First-principles data

Within DFT (PBEsol), Hf6CN3 [Pm] (-1.5% biaxial strain in the (100) plane) is found to have a calculated band gap Eg of 0.00 eV.

Within HSE06@PBE, ClITl₂ [R3̄m] is found to have a calculated band gap Eg of 2.16 eV.

Within DFT (PBEsol), MoW₄ [R3̄m] is found to have a unit-cell parameter a of 4.456 Å, a c of 13.66 Å, a density ρ of 17.63 g/cm³ and an average nearest-neighbor distance ⟨dNN⟩ of 2.729 Å.

HfN₅Nb₂Zr₂ [R3m] (4 GPa) was studied in r2SCAN meta-GGA, where its volume change equals -1.345 %.

Within DFT (PBEsol), H₆LiMg₂NaPd₂ [P3̄m1] is found to have a calculated band gap Eg of 0.00 eV.

orthorhombic FeTe₂ (under uniaxial strain of -2% in the [010] direction) was studied in PET-OMat-S (machine-learned potential) (remark: without LO-TO splitting), where its highest phonon wavenumber at q = 0 (without LO–TO splitting) equals 271 cm-1.

Within WC, LuO₃Sc [C2/m] (remark: doubtful) is found to have a CBM effective mass of 1.66 m0.

Mn₃O₇Rb₂ [P4̄2₁m] was studied in PBE+U, where its unit-cell parameter a equals 8.639 Å and its c equals 5.974 Å.

AuPt₃ [Pm3̄m] (lattice parameters set to Ni₃Au values) was studied in DFT (PBEsol), where its average nearest-neighbor distance ⟨dNN⟩ equals 2.573 Å and its mean bond length between the Pt site and its 12 nearest neighbours equals 2.573 Å.

InNi₂Sb [Pmma] (under uniaxial strain of +1% in the [001] direction) was studied in PET-OMat-S (machine-learned potential), where its total energy per atom referenced to zero strain equals 0.372 meV atom⁻¹ and its tension-positive uniaxial stress equals 0.701 GPa.

LuY [R3̄m] was studied in LDA (VWN), where its DOS within ~0.2 eV of EF equals 1.379 states/eV per atom and its average band velocity magnitude at EF equals 3.389 10⁵ m/s.

Cd₂Ti [P6₃/mmc] was studied in DFT-LDA, where its net spin moment equals 0.39 μB per atom.

Li₂NbO₆Ta [C2] (under uniaxial strain of -0.5% in the [010] direction) was studied in DFT (PBE), where its harmonic average of the effective mass of holes over crystal directions equals 1.587 m0, its total energy per atom referenced to zero strain equals 0.222 meV atom⁻¹ and its tension-positive uniaxial stress equals -0.771 GPa.

Ti₃W [P2/m] was studied in DFT (PBE), where its DOS within ~0.2 eV of EF equals 1.427 states/eV per atom and its average band velocity magnitude at EF equals 2.276 10⁵ m/s.

Within GFN1-xTB (tight binding), SSeTi [P3̄m1] (remark: doubtful: it relaxed to a cell whose proportions differ from the given one's by over 8%) is found to have a cell volume per atom of 18.2 Å³/atom.

Within PBE+D3(BJ), Hf₂Se₆Zr [P3̄m1] (-1% equibiaxial strain in (0001)) is found to have a unit-cell parameter a of 3.687 Å, a c of 18.25 Å, a density ρ of 7.125 g/cm³, an average nearest-neighbor distance ⟨dNN⟩ of 2.667 Å, a minimum first-shell coordination distance d_min of Se of 2.663 Å and a longest center-to-vertex distance in the Se coordination polyhedron of 2.673 Å.